- gaseous BMe2(CH2Ph)⁺, doublet, cation of: (benzyl)dimethylborane: ωB97X-D3(BJ) zero-point vibrational energy (ZPVE) 5.322 eV
- SnF$_{4}$(001), ligand transfer F* + TiCl4 → Cl* + TiFCl3, which hands Cl to a top Sn atom (originally bonded to 6 F; already with 1 Cl in place of as many F), 1.65 nm² cell: ωB97M-V//r2SCAN+rVV10 (remark: not checked against measurements; the product has a lower form) E$_{rxn}$, isolated reactants to isolated products 1.40 eV, E$_{des}$ of the gaseous product 1.19 eV
- polar orthorhombic (Pca21) ZrO$_{2}$ with La on 6.25% of the cation sites and compensating vacancies on 1.56% of the O sites, (111) film at +2% biaxial strain, one quasi-random Zr30La2O63 cell, uniform polarization reversal through the tetragonal structure: DFT-LDA (remark: the same calculation in r2SCAN+rVV10 missed its lab check; the tetragonal structure is distorted; real films switch at far lower fields) E$_{c}$ (intrinsic, max. path slope, forward) 12.3 MV/cm, intrinsic coercive field for backward switching, from the steepest slope of the energy path 5.3 MV/cm
- clean Ge(001)-(2×1) apart from the reaction site, reaction SbH* → Sb* + H* (decomposition of an adsorbed fragment; the group's H moves to a surface Ge atom that is two bonds from its site) bridging the two atoms of one dimer (Ge and Ge), 2.56 nm² cell: transition-state theory on rev-vdW-DF2//r2SCAN+rVV10 (remark: r2SCAN+rVV10 missed its lab check on barriers) base-10 logarithm of the barrier-crossing rate constant in s⁻¹ at 300 °C 6.4, base-10 logarithm of the barrier-crossing rate constant in s⁻¹ at 400 °C 7.4, base-10 logarithm of the barrier-crossing rate constant in s⁻¹ at 500 °C 8.1
- RuAl (ruthenium aluminide) (Pm-3m, no. 221), freestanding 1.12 nm (111) film, 13 atomic layers, both faces Al-terminated, with 6.5 F atoms/nm² adsorbed in an ordered layer on the top face: PBEsol on rescaled r2SCAN geometries density of states at the Fermi energy per conductor atom 0.948 states/(eV atom)
- cubic indium sesquioxide, Ag on the In site, charge +1, spin 1/2, on the In site with 6 O at a mean 2.18 Å, about Ci symmetry, nucleus: Ag with 6 O at 2.04 to 2.24 Å, part of the defect and with the most spin: DD-PBE0 on HSE06 geometries local spin population from Voronoi analysis 0.294 electrons
- dissociation of adsorbed CH$_{3}$CH(CH$_{3}$)NCHCH$_{3}$ into adsorbed CH$_{3}$CH(CH$_{3}$)NCCH$_{3}$ and H on Ni/Si-terminated NiSi(010) (b < a < c setting): harmonic transition-state theory on rev-vdW-DF2 (remark: this method missed its lab check on barriers) log10 k$_{fwd}$ (s⁻¹) at 200 °C 6.9, log10 k$_{fwd}$ (s⁻¹) at 300 °C 8.1, log10 k$_{fwd}$ (s⁻¹) at 400 °C 8.9, common logarithm of the rate constant of the back reaction in s⁻¹ per site, at 300 °C and unit coverages 6.5, log10 of the reaction probability per incident gas molecule at 300 °C 0.0
- a-InGaZnO (In:Ga:Zn = 2:3:1), O atom (bonded to 1 In, 2 Ga and 1 Zn; 3.93 Å from the defect) at interstitial H (charge -1; as a hydroxyl; nearest metals Ga at 2.3 Å, Ga at 2.4 Å, In at 2.7 Å, In at 2.8 Å and In at 3.0 Å): r2SCAN meta-GGA (remark: not checked against measurements; a learned potential made the glass; metals trap two of the electrons, and in HSE06 such forms are almost never as stable as charge +1; includes a lasting rearrangement of the glass; without the cell's charged background, about 0.2 eV higher per unit of positive charge; with the core hole its sign may differ) O 1s binding energy shift in the initial-state approximation, relative to the O mean in the pristine film 0.46 eV, O 1s binding energy shift in the initial-state approximation, relative to the same atom without the defect -0.09 eV
- HfSiO4 (I41/amd), Ti on Hf's site, charge +1, spin 1/2, about C1 symmetry, nucleus: Hf with 8 O at 2.06 to 2.32 Å, 2.13 Å from the atom with the most spin: r2SCAN on HSE06 geometries (remark: the isotropic part lacks core polarization) isotropic hyperfine coupling constant of ¹⁷⁷Hf -16.1 MHz, dipolar ¹⁷⁷Hf hyperfine coupling constant T (A∥ = a$_{iso}$ + 2T) -0.58 MHz
- α-quartz silicon dioxide, Mg–Sn defect pair ($\mathrm{Mg_{Si}}$–$\mathrm{Sn_{Si}}$), charge -1, spin 1/2, about C1 symmetry, nucleus: Mg with 4 O at 1.82 to 2.01 Å, part of the defect, 2.01 Å from the atom with the most spin: r2SCAN on HSE06 geometries (remark: HSE06, which gave the structure, may spread the hole too far; the isotropic part lacks core polarization) A$_{iso}$(²⁵Mg) 3.46 MHz, axial component b of the ²⁵Mg hyperfine tensor (A$_{∥}$ = A$_{iso}$ + 2b) -0.15 MHz
- H/Si(100)-(2×1) at 1 ML coverage (one H on each dimerized Si), band of the bend of CH bonded to two C (mixed with the C-O stretch of O bonded to C and Ir; the higher in wavenumber of 2 such; 2 modes per cell) at the reacting site after the step Si-H* + Ir(acac)3 → Si-Ir(acac)2* + Hacac, 1.2 nm² cell: r2SCAN+rVV10 (remark: not checked against measurements; the product may have lower forms) IR intensity per cell from the dynamic dipole normal to the surface 0.2 km/mol
- amorphous In-Ga-Zn oxide (In:Ga:Zn = 2:1:3), Ga atom (bonded to 4 O; 3.81 Å from the defect) at interstitial H (charge -1; as a hydroxyl; nearest metals Zn at 2.5 Å, Zn at 2.6 Å, In at 2.8 Å, Ga at 3.0 Å and In at 3.2 Å): r2SCAN meta-GGA (remark: not checked against measurements; a learned potential made the glass; it may ionize in a larger cell; metals trap two of the electrons, and in HSE06 such forms are almost never as stable as charge +1; includes a lasting rearrangement of the glass; without the cell's charged background, about 0.2 eV higher per unit of positive charge; with the core hole its sign may differ) Ga 1s binding energy shift in the initial-state approximation, relative to the Ga mean in the pristine film 0.24 eV, Ga 1s binding energy shift in the initial-state approximation, relative to the same atom without the defect 0.07 eV
- *NH$_{2}$NH → *NHNH + *H over Ir(100): harmonic transition-state theory on r2SCAN+rVV10//rev-vdW-DF2 (remark: the same calculation in rev-vdW-DF2 missed its lab check on barriers) log10 k$_{fwd}$ (s⁻¹) at 200 °C 7.3, log10 k$_{fwd}$ (s⁻¹) at 300 °C 8.4, log10 k$_{fwd}$ (s⁻¹) at 400 °C 9.1, common logarithm of the rate constant of the back reaction in s⁻¹ per site, at 300 °C and unit coverages -1.2
- low-density non-crystalline InGaZnO$_{4}$ (mass density 5.53 g/cm³), In atom (bonded to 5 O; 3.69 Å from the defect) at two interstitial H from a split H2 (charge 0; as one H on metal and a hydroxyl; the metals nearest to either H are Zn at 1.7 Å, Zn at 1.7 Å, Zn at 2.3 Å, Ga at 2.4 Å and Ga at 2.6 Å): r2SCAN meta-GGA (remark: such values missed their lab check, which had only other elements; a learned potential made the glass) quadrupole coupling constant C_Q of ¹¹⁵In 160 MHz, η$_{Q}$ 0.87
- dangling bond on a silicon atom with two Si and one O nearest neighbors, in the vicinity of the Al$_{2}$O$_{3}$/Si(001) interface, 0.6 Å into the Si from interface 1, the upper (001) face of Si against Al2O3, total charge 0, reaction: Si-H + NH3 → Si-NH2 + H2: HISS (remark: one path at one site in one model; the bonds that change differ from those named; not checked against measurements) relative energy of the initial configuration (zero: neutral passivated defect alone + gaseous NH$_{3}$) 0.32 eV, energy at the top of the reaction barrier, taking the isolated uncharged passivated site plus NH$_{3}$ in vacuum as zero 1.50 eV
- zinc-blende Si$_{0.5}$Ge$_{0.5}$, Pd on the Si site, an ordered alloy, charge +1, spin 1/2, about C3v symmetry, nucleus: Pd with 4 Ge at 2.43 to 2.45 Å, part of the defect, 2.43 Å from the atom with the most spin: r2SCAN on HSE06 geometries (remark: sensitive to the k-mesh) local spin population from Voronoi analysis 0.193 electrons
- polar orthorhombic (Pca21) HfO$_{2}$ with Ba on 3.12% of the cation sites and Nb on 6.25% of the cation sites, stress-free, one quasi-random Hf29Nb2BaO64 cell, uniform polarization reversal with the polar and spacer layers swapping roles: DFT-LDA (remark: the same calculation in r2SCAN+rVV10 missed its lab check; another path to the same state is lower; real films switch at far lower fields) E$_{c}$ (intrinsic, max. path slope, forward) 17.6 MV/cm, intrinsic coercive field for backward switching, from the steepest slope of the energy path 14.9 MV/cm
- SiH3(NMe2) adsorbed on β-Si3N4(0001) with 6.0 Si-H and 6.0 NH per nm², coverage 0.67 per nm², intact: r2SCAN+rVV10 (remark: not checked against measurements) electronic adsorption energy ΔE$_{ads}$, exothermic negative -0.48 eV
- the gas-phase dissociative ionization e⁻ + YH(NEtMe)2 → Y(NEtMe)2⁺ (rearranged) + H + 2 e⁻: PBE0-D3(BJ)//ωB97X-D3(BJ) (remark: not checked against measurements) thermochemical threshold E$_{th}$(0 K) 7.76 eV
- CH$_{3}$CH$_{2}$I* dissociation to CH$_{2}$CH$_{2}$I* + H* on (CH$_{3}$)$_{3}$CN/Mo(110) with 2.9 (CH$_{3}$)$_{3}$CN species/nm², 1.75 nm² cell: harmonic transition-state theory on optB88-vdW//rev-vdW-DF2 (remark: the same calculation in rev-vdW-DF2 missed its lab check on clean surfaces' barriers; the barrier may be too high, as the path starts above the reactants' lowest state; the path may rise further; only an estimate, as no saddle converged; further bonds break past the saddle) log10 k$_{fwd}$ (s⁻¹) at 200 °C 3.9, log10 k$_{fwd}$ (s⁻¹) at 300 °C 5.3, log10 k$_{fwd}$ (s⁻¹) at 400 °C 6.2
- SiC (F-43m), N on Si's site at the Si core of the 30° Shockley partial, Burgers vector 1/6⟨112⟩, line along ⟨110⟩, glide plane (111), core structure: glide set, with its core atoms paired along the line, one defect per 12.3 Å of line: r2SCAN meta-GGA d$_{NN}$(N), bulk, q = +1 1.68 Å, q_Löwdin(N), bulk, defect charge +1 0.04 e
- one Co adatom on 0.25 ML Cl/Rh(111): transition-state theory on PBEsol (remark: not checked against measurements; the added element's arrangement is assumed; the prefactor is assumed, and may be tenfold off) Γ$_{hop}$ per path in the easiest direction at 25 °C 5.5e+06 s⁻¹, Γ$_{hop}$ per path in the easiest direction at 100 °C 1.1e+08 s⁻¹, Γ$_{hop}$ per path in the easiest direction at 250 °C 3.9e+09 s⁻¹, Γ$_{hop}$ per path in the easiest direction at 400 °C 2.9e+10 s⁻¹
- amorphous In-Ga oxide (In:Ga = 1:2), In atom (bonded to 5 O; 3.04 Å from the defect) at interstitial H (charge -1; as a hydroxyl; nearest metals Ga at 2.4 Å, Ga at 2.6 Å, In at 2.6 Å, Ga at 2.7 Å and In at 3.0 Å): LAK on r2SCAN geometries (remark: such values missed their lab check, which had only other elements; a learned potential made the glass; metals trap two of the electrons, and in HSE06 such forms are almost never as stable as charge +1; the sign means little, as η is near 1) quadrupole coupling constant C_Q of ¹¹⁵In -331 MHz
- lithium- and aluminum-codoped wurtzite ZnO, with 16.7% and 16.7% of cation sites occupied, respectively, stress-free, one quasi-random Zn32Li8Al8O48 cell, uniform polarization reversal through the layered hexagonal structure: DFT-LDA (remark: the same calculation in r2SCAN+rVV10 missed its lab check; real films switch at far lower fields) E$_{c}$ (intrinsic, max. path slope, forward) 13.7 MV/cm, intrinsic coercive field for backward switching, from the steepest slope of the energy path 15.6 MV/cm